DFT results

Formula & Case & Method & Remark & Result \\
\hline
gas-phase reaction B(SiCl3)Cl2 → BCl2 + SiCl3 & - & a collision-limit estimate on ωB97M-V//PBE0-D3(BJ) & not checked against measurements & maximum possible log10 k∞ at 200 °C, k∞ in s⁻¹ -21.8; maximum possible log10 k∞ at 300 °C, k∞ in s⁻¹ -14.7; maximum possible log10 k∞ at 400 °C, k∞ in s⁻¹ -9.7 \\
elemental silicon (Si) & Te at a substitutional site next to Ga at a substitutional site, in its lowest form at each charge & HSE06 & a charge isn't stable at this strain & E$_v$-referenced +1/0 charge-state transition energy at -2% biaxial strain in the (001) plane, most favourable orientation 0.918 eV; E$_v$-referenced +1/0 charge-state transition energy at +2% biaxial strain in the (001) plane, most favourable orientation 0.880 eV \\